First-principles data

an O vacancy whose neighbors include 2 N in place of 2 O, near the interface of a-HfO2 on a-In2O3 (0.6 Å deep in a-In2O3, measured from interface 1) was studied in TASK (remark: one site in one model; shallow levels aren't counted; the defect moves or rebonds away from this site; includes a wider rearrangement of the stack; a more oxidized form may be more stable), where its equilibrium charge state for E_F = E_VBM of a-In2O3 equals 6 e.